First-principles data

4H-SiC (P63mc), Sb on C's site, 4H polytype, hexagonal (h) C site, neutral, 1 unpaired electron, 1e20 defects/cm³ | HSE06 (partly with r²SCAN force constants) + T-matrix and Boltzmann transport (remark: the same calculation in r2SCAN missed its lab check; leaves out scattering by the defect's spin or reorientation; from a small supercell, whose images affect the defect strongly) | mean phonon-defect scattering rate at 2 THz (force-constant perturbation only): 0.11 ns⁻¹ | mean phonon-defect scattering rate at 3 THz (force-constant perturbation only): 0.63 ns⁻¹ | mean phonon-defect scattering rate at 4 THz (force-constant perturbation only): 2.4 ns⁻¹ | mean phonon-defect scattering rate at 6 THz (force-constant perturbation only): 61 ns⁻¹ | mean phonon-defect scattering rate at 8 THz (force-constant perturbation only): 140 ns⁻¹ | mean phonon-defect scattering rate at 12 THz (force-constant perturbation only): 100 ns⁻¹